DFT results

When Sr4InGe [C2/c] is calculated with r²SCAN, the indium electric field gradient (Vzz) is 13.0 ×10²¹ V/m², the EFG asymmetry (In) is 0.96, the magnitude of CQ(In) is 243 MHz, the highest In NQR frequency is 37.3 MHz, the germanium electric field gradient (Vzz) is 18.0 ×10²¹ V/m² and the EFG asymmetry (Ge) is 0.01.

We ran r2SCAN+rVV10 on Cu₂O₃H₃Cl [P2₁/m] (T/K = 300) and found that its specific-heat-weighted anharmonic phonon linewidth in percent of frequency is 2.1.

When NaSbS2 [C2/m] is calculated with r2SCAN shifted to the HSE06 gap, the absorption threshold for vertical transitions at α = 10 μm⁻¹ is 1.13 eV and the linear absorption coefficient (direct transitions, 589 nm) is 34 per μm.

We ran r2SCAN+rVV10 shifted to the HSE06 gap on mackinawite (FeS) [P4/nmm] and found that its refractive index n (λ → ∞) is 2.82, its ion-clamped dielectric constant is 8.12, its 589 nm refractive index is 3.23, its birefringence in the long-wavelength limit is 0.933, its birefringence at 589 nm is 1.495 and its absorption threshold for vertical transitions at α = 1 μm⁻¹ is 2.24 eV.

When the point defect Hf_{Sc} in potassium scandium fluoride (KSc₂F₇) [Cmmm] is calculated with r2SCAN with HSE06 band edges (remark: further charges may be stable), the (+/0) donor level above the valence band is 6.82 eV and the (+/0) donor level below the conduction band is 1.52 eV.

We ran r2SCAN with HSE06 band edges on Nb on Zr's site in Zr3GeO8 [I-42m] (site 2a at 0 0 0, in the growth that favours it most) and found that its formation energy with the Fermi level at midgap is 0.22 eV.

When the point defect C_{O} in copper niobium oxide (CuNbO₃) [C2/m] (4i site at (0.13, 0, 0.44), under the growth conditions most favorable for the defect) is calculated with r2SCAN with HSE06 band edges, the formation energy with the Fermi level at midgap is 6.53 eV.

When TlI (001) (Cmcm) contacted by Al (110) (Fm3̄m) is calculated with r2SCAN+rVV10 with HSE06 band edges (remark: this method failed a lab check: a barrier's change between two metals on one substrate), the Ec − EF at the interface is 0.49 eV.

When PaOsPO [P4/nmm] is calculated with r²SCAN, the osmium electric field gradient (Vzz) is 2.77 ×10²¹ V/m², the EFG asymmetry (Os) is 0.00, the magnitude of CQ(Os) is 57.5 MHz and the highest Os NQR frequency is 28.8 MHz.

When rubidium silver iridium chloride (RbAg₂IrCl₈) [P1̄] is calculated with r2SCAN+rVV10, the DOS(EF) (with SOC) is 0.32 per eV per atom.

When manganese gold germanide (Mn₂AuGe₂) [Pmma] is calculated with r²SCAN, the gold electric field gradient (Vzz) is 17.4 ×10²¹ V/m², the EFG asymmetry (Au) is 0.95, the magnitude of CQ(Au) is 230 MHz and the highest Au NQR frequency is 131 MHz.

We ran r2SCAN+rVV10 on Tl(0001) on PbF2(110) (fluorite structure) and found that its interface distance d_int is 2.96 angstrom.